First-principles data

Task: estimate the r2SCAN meta-GGA result for hexagonal Y2Rh3Ge [P63/mmc].
Answer: average partial charge on yttrium by Bader partitioning 1.60 e, average partial charge on rhodium by Bader partitioning -1.03 e and average partial charge on germanium by Bader partitioning -0.11 e